DFT results

K5Ni2Sn5As6 [P3m1] was studied in r²SCAN, where its formation energy equals -0.41 eV/atom.

NbMnCo₂ [Fm3̄m, no. 225] was studied in r²SCAN, where its theoretical density equals 8.32 g cm⁻³, its cohesive energy per atom equals 5.01 eV/atom and its total density of states (TDOS) at E_F equals 0.482 per eV per atom.

Cs2PtTe2 [Immm] was studied in GGA-PBE, where its computed smallest direct gap equals 1.43 eV.

In the lab, SnSe (Pnma) shows a density of 6.19 g/cm³ (orthorhombic). Within optB86b-vdW, alpha-SnSe [Pnma] is found to have a theoretical density of 6.07 g cm⁻³ and a decomposition energy (negative if stable) of -90 meV atom⁻¹.